Calculated properties

Formula  Space group  Case  Method  Remark  Result
CuO  -  sheet  GGA-PBE  -  E_vac − EF 5.0 eV
tetragonal FeRuTi2  P4/mmm  -  r²SCAN  doubtful  electronic DOS in a window of about ±0.2 eV centered on the Fermi energy 0.243 states/eV per atom
hexagonal MoW3S8  P-6m2  +2.25% biaxial strain in (0001), no Poisson relaxation  PBE+D3(BJ)  -  conduction-band effective mass 0.61 m_0
MgZnO2  P-4m2  +2.4% biaxial strain in the (001) plane, other dimensions held  GGA-PBE  -  mean NN distance 2.024 Å; shortest center-to-vertex distance in the Zn coordination polyhedron 2.038 Å; maximum distance from Zn to its first-shell neighbors 2.038 Å